DFT results

According to GFN1-xTB (tight binding), SnGeSi<sub>4</sub>N<sub>8</sub> [Pm] (+1.5% isotropic strain within the (001) plane) has a V/N of 11.9 Å^3/atom.